Relaxed structures from a DFT study of B on C's site next to S on C's site in SiC (P63mc); 4H polytype, on the hexagonal site of C and the quasi-cubic site of C

They can include metastable forms, forms that only their symmetry keeps from distorting, and reference structures, such as a clean host or a free molecule. Many lattices were held, and may come from another functional. Learned potentials proposed many of the starting structures, and made any amorphous part.

A supercell with the defect (1 B, 78 C, 1 S and 80 Si atoms, net moment 1 μB), relaxed in HSE06:
160
Lattice="-6.1558 10.6622 0 7.6948 -2.6655 -10.0772 -12.3116 -5.3311 0" pbc="T T T"
Si 1.55 -2.65 -10.063
Si 4.611 -2.644 -10.065
Si -3.071 -0.017 -10.066
Si 0.021 -0.027 -10.067
Si 1.579 2.661 -10.066
Si 0.018 5.337 -10.065
Si -4.834 2.543 -9.985
Si -1.311 2.534 -10.003
Si -3.079 5.761 -9.915
C -6.158 -5.326 -8.198
C -3.077 -5.333 -8.197
C -7.694 -2.667 -8.19
C -4.618 -2.662 -8.199
C -1.535 -2.664 -8.198
C 1.53 -2.655 -8.175
C 4.633 -2.655 -8.177
C -9.234 -0.001 -8.186
C -6.162 -0.006 -8.19
C -3.078 -0.003 -8.185
C 0.009 -0.003 -8.178
C 3.078 -0.001 -8.188
C -10.773 2.662 -8.196
C -7.701 2.659 -8.194
C -4.637 2.652 -8.157
C -1.521 2.655 -8.166
C 1.552 2.663 -8.176
C -6.15 5.334 -8.196
C 0.002 5.334 -8.18
C -3.073 5.333 -8.125
Si -4.624 -6.225 -7.574
Si -6.154 -3.554 -7.569
Si -3.075 -3.549 -7.577
Si -0.003 -3.547 -7.555
Si -7.701 -0.896 -7.556
Si -4.62 -0.889 -7.564
Si -1.532 -0.894 -7.556
Si 4.619 -0.886 -7.563
Si -9.242 1.777 -7.556
Si -3.076 1.766 -7.552
Si 3.084 1.772 -7.553
Si -7.691 4.439 -7.571
Si 1.542 4.44 -7.552
Si -3.075 7.137 -7.557
Si 1.538 -0.889 -7.545
Si -6.184 1.76 -7.532
Si 0.025 1.763 -7.536
Si -4.623 4.445 -7.546
Si -1.53 4.443 -7.543
Si 0.001 7.115 -7.55
C -7.711 -6.222 -5.671
C -9.234 -3.556 -5.659
C -6.158 -3.553 -5.673
C -3.079 -3.539 -5.699
C -10.773 -0.889 -5.658
C -7.698 -0.891 -5.661
C -4.622 -0.875 -5.677
C -1.54 -0.887 -5.663
C 1.535 -0.888 -5.654
C -12.315 1.775 -5.657
C -9.238 1.778 -5.66
C -6.165 1.773 -5.653
C -3.079 1.78 -5.664
C 0.003 1.775 -5.651
C -10.789 4.433 -5.696
C -7.679 4.431 -5.697
C -4.619 4.441 -5.661
C -1.536 4.441 -5.657
C -6.159 7.105 -5.661
C -3.083 7.115 -5.655
Si -6.17 -5.342 -5.079
Si -4.613 -2.648 -5.08
Si -9.226 5.327 -5.089
Si -10.77 -2.664 -5.035
Si -7.696 -2.667 -5.044
Si -1.541 -2.668 -5.042
Si -12.31 0 -5.035
Si -9.235 0.003 -5.036
Si -6.16 0 -5.038
Si -3.077 0.002 -5.044
Si -0.002 -0.001 -5.033
Si 3.07 -0.001 -5.038
Si -10.776 2.67 -5.037
Si -7.699 2.671 -5.033
Si -4.62 2.668 -5.039
Si -1.538 2.666 -5.035
Si -6.16 5.329 -5.036
Si -3.078 5.336 -5.043
Si -4.621 7.996 -5.035
Si -1.544 7.996 -5.04
C -7.699 -2.666 -3.151
C -4.635 -2.62 -3.184
C -6.155 0.002 -3.153
C -3.08 0.003 -3.155
C -4.615 2.668 -3.155
C -12.361 5.326 -3.178
B -9.208 5.317 -3.166
C -3.066 5.332 -3.153
C -7.675 8.023 -3.151
C -9.249 -5.332 -3.148
C -10.772 -2.664 -3.147
C -12.312 -0.01 -3.147
C -9.231 -0.001 -3.146
C -0.001 0.009 -3.147
C -10.787 2.638 -3.142
C -7.68 2.64 -3.146
C -13.852 2.667 -3.148
C -1.541 2.663 -3.149
C -6.121 5.333 -3.147
C -4.617 7.998 -3.146
Si -10.793 6.236 -2.795
Si -10.781 -4.438 -2.522
Si -7.718 -4.443 -2.534
Si -12.314 -1.78 -2.521
Si -9.236 -1.774 -2.521
Si -6.165 -1.762 -2.534
Si -3.067 -1.774 -2.535
Si -13.846 0.885 -2.526
Si -10.776 0.877 -2.52
Si -7.686 0.886 -2.518
Si -4.616 0.895 -2.524
Si -1.541 0.891 -2.518
Si -12.31 3.548 -2.533
Si -9.229 3.519 -2.519
Si -15.393 3.552 -2.523
Si -6.155 3.557 -2.522
Si -3.077 3.556 -2.524
Si -7.659 6.237 -2.521
Si -4.601 6.218 -2.523
Si -6.15 8.897 -2.521
C -10.787 -4.44 -0.627
C -12.311 -1.775 -0.627
C -9.236 -1.778 -0.626
C -6.197 -1.749 -0.642
C -13.848 0.878 -0.629
C -10.769 0.884 -0.624
C -7.687 0.887 -0.621
C -4.616 0.904 -0.632
C -1.537 0.899 -0.625
C -12.321 3.527 -0.623
C -9.217 3.505 -0.602
C -15.392 3.551 -0.626
C -6.151 3.555 -0.62
C -3.076 3.555 -0.627
C -13.885 6.218 -0.626
C -7.637 6.231 -0.6
C -4.597 6.221 -0.624
S -10.779 6.279 -0.591
C -9.188 8.911 -0.638
C -6.149 8.887 -0.623
Si -10.777 -2.664 -0.004
Si -7.703 -2.658 0.001
Si -12.308 -0.004 -0.006
Si -9.226 0 -0.004
Si -0.011 0 -0.004
Si -13.872 2.636 -0.002
Si -4.613 2.669 -0.004
Si -1.539 2.67 -0.007
Si -15.43 5.322 -0.002
Si -3.072 5.324 -0.003
Si -4.619 7.994 0
